Calculated properties

Task: estimate the r2SCAN+rVV10 result for a gain peak (mostly the symmetric C-H stretch of CH3 bonded to N) in the infrared difference spectrum (after less before, reacting groups only, field normal to the surface, 20 cm-1 line width) of the step Hf(NEtMe)4 → Hf(NEtMe)3* + NEtMe* on bare α-quartz SiO2(0001), closed by siloxane bridges (slab model with a cell area of 1.4 nm²) (remark: such values missed their lab check in r2SCAN+rVV10; the product may have lower forms).
Answer: harmonic frequency 2925 1/cm

Task: estimate the PBEsol at r2SCAN's lattice result for an O self-interstitial neighboring an O self-interstitial (O_i–O_i) in m-HfO2 (charge +1, at a 3-fold site of O, C1 symmetry, local vibrational mode: the 2nd highest of 2) (remark: its lab check passed, but had no case like this).
Answer: harmonic vibrational frequency 907 1/cm